Simulation summary

K3NaCu2P2 (space group Pm), Rb substituting for K (site 2 of 3), 1 in 12
functional: AM05
remark: doubtful: it includes the strain energy of another functional's geometry
substitutional energy: 0.16 eV